Computed values

Compound, Symmetry, Functional, Lattice parameter a [Å], Unit-cell parameter b [Å], Unit cell dimension c [Å], Mass density [g/cm^3], Mean NN distance [Å], β (conventional cell) [deg]
ZrPt₃Si₄, #6, PBEsol, 5.688, 3.624, 6.181, 10.28, 2.473, 90.09